Calculated properties

1. a shorted capacitor of wurtzite Al0.67Sc0.33N (0001) between Pt(111) electrodes, 8 cation planes thick, ordered alloy with zigzag chains of the rarer cation, fcc Pt strained to fit the film, abrupt single-domain model, with 1/3 H added for each outermost cation at its top interface, polarized away from the top interface: RPBE on r2SCAN+rVV10 geometries (remark: not checked against measurements; includes any change in the interface's reconstruction) energy change from the stoichiometric interface (relative to H2 at 0 K, uncorrected) -0.41 eV per H added